MoCo2B4, (001) film, about 12 Å thick, with Mn for the outermost Co; LDA (remark: doubtful); work function φ: 5.00 eV